[r2SCAN] KLaSi (Pnma): ρ_calc = 3.39 g/cc, energy relative to the most stable decomposition products = 219 meV atom⁻¹, cohesive energy of the solid = 3.47 eV/atom
[r2SCAN] tetragonal Mn4MgGe3 (P4/nmm): ρ_calc = 5.75 g/cc, energy relative to the most stable decomposition products = 66 meV atom⁻¹, cohesive energy of the solid = 3.45 eV/atom, electronic density of states at the Fermi level N(EF) = 0.40 per eV per atom
[r2SCAN] orthorhombic Be4BP (Pnma): ρ_calc = 2.19 g/cc, energy relative to the most stable decomposition products = 100 meV atom⁻¹, cohesive energy of the solid = 4.21 eV/atom, electronic density of states at the Fermi level N(EF) = 0.06 per eV per atom
[r2SCAN] orthorhombic Mo3Gd2O12: ρ_calc = 4.53 g/cc, energy relative to the most stable decomposition products = 9 meV atom⁻¹, cohesive energy of the solid = 6.16 eV/atom [experimental value: Mo3Gd2O12 (phase not stated): density 4.58 g/cm³ (single crystal)]
[r2SCAN] rhombohedral Co7NbP24 (R-3): ρ_calc = 4.35 g/cc, energy relative to the most stable decomposition products = 115 meV atom⁻¹, cohesive energy of the solid = 4.18 eV/atom, electronic density of states at the Fermi level N(EF) = 0.13 per eV per atom
[r2SCAN] In3N (P3m1): ρ_calc = 6.96 g/cc, cohesive energy of the solid = 2.96 eV/atom, electronic density of states at the Fermi level N(EF) = 0.20 per eV per atom
[r²SCAN+rVV10] tetragonal CaCl2F8 (P4/mcc): ρ_calc = 2.64 g/cc, energy relative to the most stable decomposition products = 49 meV atom⁻¹, cohesive energy of the solid = 2.74 eV/atom
[r²SCAN+U] trigonal Co2BaGeO6 (P-31m), no spin: ρ_calc = 5.33 g/cc
[r²SCAN+rVV10] BiSbSe4 (Cm): ρ_calc = 6.47 g/cc, energy relative to the most stable decomposition products = 10 meV atom⁻¹, cohesive energy of the solid = 2.99 eV/atom
[r2SCAN] BaCaSi (Pnma): ρ_calc = 3.44 g/cc, energy relative to the most stable decomposition products = -39 meV atom⁻¹, cohesive energy of the solid = 3.46 eV/atom
[r²SCAN+U] monoclinic TaMnBaO5 (C2/m): ρ_calc = 7.40 g/cc, energy relative to the most stable decomposition products = 18 meV atom⁻¹
[r2SCAN] orthorhombic Al3RuCr (Cmmm): ρ_calc = 5.51 g/cc, energy relative to the most stable decomposition products = 108 meV atom⁻¹, cohesive energy of the solid = 4.56 eV/atom, electronic density of states at the Fermi level N(EF) = 0.22 per eV per atom
[r²SCAN+rVV10] monoclinic TcCCl7 (C2/m): ρ_calc = 2.80 g/cc, energy relative to the most stable decomposition products = 9 meV atom⁻¹, cohesive energy of the solid = 3.32 eV/atom
[r2SCAN] tetragonal Pd4Ni3Mg (P4/mmm): ρ_calc = 9.66 g/cc, cohesive energy of the solid = 4.21 eV/atom, electronic density of states at the Fermi level N(EF) = 0.893 per eV per atom
[r2SCAN] triclinic Ca2Bi2P3O12Cl (P1): ρ_calc = 4.70 g/cc, energy relative to the most stable decomposition products = 41 meV atom⁻¹, cohesive energy of the solid = 5.17 eV/atom
[r2SCAN] In4WO5 (P21/c): ρ_calc = 7.21 g/cc, energy relative to the most stable decomposition products = 83 meV atom⁻¹, cohesive energy of the solid = 4.65 eV/atom, electronic density of states at the Fermi level N(EF) = 0.10 per eV per atom
[r²SCAN+rVV10] monoclinic FeTlTe2 (P21/c): ρ_calc = 6.79 g/cc, energy relative to the most stable decomposition products = 22 meV atom⁻¹, cohesive energy of the solid = 3.25 eV/atom
[r2SCAN] triclinic RuIn2O5 (P1): ρ_calc = 7.01 g/cc, energy relative to the most stable decomposition products = 80 meV atom⁻¹, cohesive energy of the solid = 4.69 eV/atom
[r2SCAN] monoclinic Nb3YC3 (C2/m): ρ_calc = 6.84 g/cc, energy relative to the most stable decomposition products = 32 meV atom⁻¹, cohesive energy of the solid = 7.22 eV/atom, electronic density of states at the Fermi level N(EF) = 0.34 per eV per atom
[r2SCAN] monoclinic VNbSb4 (Cm): ρ_calc = 7.96 g/cc, energy relative to the most stable decomposition products = 51 meV atom⁻¹, cohesive energy of the solid = 3.75 eV/atom, electronic density of states at the Fermi level N(EF) = 0.16 per eV per atom
[r2SCAN] orthorhombic GaIrAg2 (Amm2): ρ_calc = 12.32 g/cc, energy relative to the most stable decomposition products = 60 meV atom⁻¹, cohesive energy of the solid = 4.09 eV/atom, electronic density of states at the Fermi level N(EF) = 0.26 per eV per atom
[r2SCAN] tetragonal BiGaMn2 (P4/nmm): ρ_calc = 7.92 g/cc, energy relative to the most stable decomposition products = 152 meV atom⁻¹, cohesive energy of the solid = 2.89 eV/atom, electronic density of states at the Fermi level N(EF) = 0.70 per eV per atom
[r²SCAN+rVV10] monoclinic YSe2F (P21): ρ_calc = 4.98 g/cc, energy relative to the most stable decomposition products = 60 meV atom⁻¹, cohesive energy of the solid = 5.04 eV/atom
[r²SCAN+U] monoclinic MgCu3Si4O12 (P2/m): ρ_calc = 3.71 g/cc, energy relative to the most stable decomposition products = 41 meV atom⁻¹